Computed values

Formula; Symmetry; System; Method; Remark; Result
ordered Mg0.5Zn0.5O; C2/m; gold-on-zinc substitution (Au_Zn) (site 2 of 2), 1 of 6 replaced; DFT-LDA; doubtful; "net spin moment of the cell 0.500 μB; largest spin moment on one atom 0.229 μB"
Mg5ZnO6; P2/m; nitrogen-on-oxygen substitution (N_O) (site 1 of 4), 1 of 12 replaced; PBE+D3(BJ); doubtful; net spin moment of the cell 1 μB
Mg3ZnO4; R-3m; neutral Zn vacancy, 32-atom cell; DFT (PBE); -; "net spin moment of the cell 2 μB; largest spin moment on one atom 0.223 μB"
SbPO5; C2/c; F substituting for O (site 3 of 3), 1 in 20; DFT-LDA; -; "net spin moment of the cell 0.926 μB; largest spin moment on one atom 0.133 μB"
α-gallium sesquioxide; -; nitrogen-on-oxygen substitution (N_O), dopant: N, 4.17%; DFT (PBEsol); -; "net spin moment of the cell 1 μB; largest spin moment on one atom 0.532 μB"
InGa2PAs2; P3m1; silicon-on-gallium substitution (Si_Ga) (next to 1 As and 3 P), dopant: Si, 25%; DFT (PBEsol); doubtful; "net spin moment of the cell 0.143 μB; largest spin moment on one atom 0.038 μB"
manganese(II) aluminate; I4_1/amd; lead-on-aluminum substitution (Pb_Al), 1 of 8 replaced; DFT-LDA; doubtful; "net spin moment of the cell 0.109 μB; largest spin moment on one atom 4.277 μB"
rutile-type silicon(IV) oxide; -; fluorine-on-oxygen substitution (F_O), -3.6% (001) epitaxial strain, dopant fraction 1/16; DFT (PBE); doubtful; "net spin moment of the cell 0.342 μB; largest spin moment on one atom 0.029 μB"
ordered Al0.5Ga0.5P0.25As0.75; Pm; neutral aluminum-on-arsenic antisite (Al_As) (site 1 of 3), 32-atom supercell; DFT (PBEsol); doubtful: the moment doesn't fit the electron count, so bands are partly filled on this k-mesh; "net spin moment of the cell 0.888 μB; largest spin moment on one atom 0.067 μB"
SnSi5C6; P3m1; neutral carbon interstitial (C_i), 36-atom supercell; DFT (PBE); -; "net spin moment of the cell 1.995 μB; largest spin moment on one atom 0.370 μB"
Al7P4As3; R3m; neutral arsenic monovacancy (V_As) (site 3 of 3), 42-atom supercell; HSE03; doubtful; "net spin moment of the cell 0.500 μB; largest spin moment on one atom 0.029 μB"
MgF2; P3121; O substituting for F, 16.7% O; RPBE; -; "net spin moment of the cell 1 μB; largest spin moment on one atom 0.524 μB"
CdInAlO4; R3m; Pb substituting for In, under +1.5% of biaxial strain in the (0001) plane (on the ordered crystal's own axes), 1 in 4; DFT (PBEsol); doubtful; "net spin moment of the cell 0.121 μB; largest spin moment on one atom 0.030 μB"
ordered W0.5Mo0.5Se0.5Te1.5; P3m1; arsenic-on-tellurium substitution (As_Te) (site 2 of 3), 1 of 12 replaced; DFT-LDA; doubtful; "net spin moment of the cell 0.000 μB; largest spin moment on one atom 0.000 μB"
LiNbO2; Cmcm; N substituting for O, under -1% of biaxial strain in the (11-20) plane, 25% N; DFT (PBEsol); doubtful; "net spin moment of the cell 0.152 μB; largest spin moment on one atom 0.050 μB"
zinc-blende GaAs; F-43m; neutral As vacancy, 32-atom cell; DFT (PBE); doubtful; "net spin moment of the cell 0.000 μB; largest spin moment on one atom 0.000 μB"
ordered Hf0.5Zr0.5GeO4; I-4; gallium-on-germanium substitution (Ga_Ge) (site 1 of 2), 1 of 4 replaced; DFT (PBE); -; "net spin moment of the cell 1 μB; largest spin moment on one atom 0.097 μB"
Zn3SiGe2N6; C2/m; neutral zinc monovacancy (V_Zn) (site 2 of 2), 36-atom supercell; DFT (r2SCAN); doubtful: the moment doesn't fit the electron count, so bands are partly filled on this k-mesh; "net spin moment of the cell 1.277 μB; largest spin moment on one atom 0.069 μB"
In4SbAs3; P-43m; neutral Sb vacancy, 32-atom cell; DFT (PBEsol); doubtful: the moment doesn't fit the electron count, so bands are partly filled on this k-mesh; "net spin moment of the cell 0.738 μB; largest spin moment on one atom 0.040 μB"
ordered W0.75Mo0.25S2; P-6m2; arsenic-on-sulfur substitution (As_S) (site 1 of 4), 1 of 24 replaced; DFT (PBE); doubtful; "net spin moment of the cell 0.000 μB; largest spin moment on one atom 0.000 μB"
Mn3Ni3AsP2; P-6; Al substituting for Ni, 1 in 9; DFT (PBE); "not the ground state; doubtful"; net spin moment of the cell 19.95 μB
Pb4TeSe3; Pm-3m; Al substituting for Pb (next to 4 Se and 2 Te), 1 in 16; DFT (PBEsol); doubtful; "net spin moment of the cell 0.263 μB; largest spin moment on one atom 0.041 μB"
boron nitride; P-6m2; neutral boron interstitial (B_i), 48-atom supercell; DFT-LDA; -; "net spin moment of the cell 1 μB; largest spin moment on one atom 0.317 μB"
HfSiC2; P3m1; lanthanum-on-hafnium substitution (La_Hf) (site 3 of 3), 1 of 12 replaced; DFT (PBE); -; "net spin moment of the cell 1 μB; largest spin moment on one atom 0.204 μB"
Ge3Si3N8; Imm2; neutral N vacancy (site 3 of 4), 28-atom cell; HSE03; doubtful; "net spin moment of the cell 0.250 μB; largest spin moment on one atom 0.056 μB"
BaPbTi2O6; Pmm2; nitrogen-on-oxygen substitution (N_O) (site 4 of 4), dopant: N, 8.33%; DFT (PBEsol); -; "net spin moment of the cell 1 μB; largest spin moment on one atom 0.551 μB"
carbon; -; substitutional phosphorus dopant (P_C) in a sheet, 1 of 32 replaced; DFT (r2SCAN); -; "net spin moment of the cell 1 μB; largest spin moment on one atom 0.122 μB"
B2 cobalt monosilicide; -; nickel-on-cobalt substitution (Ni_Co), 1 of 16 replaced; DFT (PBE); doubtful; net spin moment of the cell 8.084 μB
strontium hafnium oxide; Cmcm; nitrogen-on-oxygen substitution (N_O) (site 3 of 3), dopant: N, 4.17%; revTPSS; -; "net spin moment of the cell 1 μB; largest spin moment on one atom 0.497 μB"
ordered Ga0.5Al0.5N; Cm; neutral gallium monovacancy (V_Ga) (site 2 of 3), 36-atom supercell; DFT (PBEsol); -; "net spin moment of the cell 3 μB; largest spin moment on one atom 0.415 μB"
NaGdO2; I4_1/amd; neutral gadolinium monovacancy (V_Gd), 32-atom supercell; DFT (PBE); -; "net spin moment of the cell 46 μB; largest spin moment on one atom 6.754 μB"
Sr2LaRuO6; R-3; scandium-on-lanthanum substitution (Sc_La), 1 of 4 replaced; DFT (PBEsol); "not the ground state; doubtful: the moment doesn't fit the electron count, so bands are partly filled on this k-mesh"; "net spin moment of the cell 11.5 μB; largest spin moment on one atom 1.421 μB"